Computed values

- F-covered α-cristobalite SiO2(101) (4.9 F atoms/nm²), recoil ejection of O from the surface, kick 50° from the outward normal at a random open azimuth to the O atom, which has 2 O-Si bonds to the surface and lies 1.42 Å below the highest atom, 1.63 nm² cell at 0 K, one trajectory after a recoil of 14.05 eV: r2SCAN molecular dynamics rise of the O (at 136.83 fs) 3.52 Å, rise of the O (at 163.83 fs) 4.03 Å